At the CHGNet 0.3.0 (machine-learned potential) level, CdZn₄Se₄Te [R3m, #160] (at a pressure of 2 GPa) (remark: without LO-TO splitting) shows a top zone-centre optical mode of 190 cm⁻¹.
According to PET-MAD-S 1.6 (machine-learned potential), Cd₂SeTe [P3m1, #156] (remark: without LO-TO splitting) has a top zone-centre optical mode of 191 cm⁻¹.
At the PET-OMat-S (machine-learned potential) level, A15 Nb₃Au (biaxial ε∥ = +1.5%, (111) plane) (remark: without LO-TO splitting) shows a top zone-centre optical mode of 237 cm⁻¹.
According to DFT (PBEsol), the lanthanum nickel zinc silicide LaNiZnSi [R3m, #160] (remark: without LO-TO splitting) has a top zone-centre optical mode of 345 cm⁻¹.